Calculated properties

* IrSbS3 (space group Pnma): r²SCAN volume 20.1 Å³/atom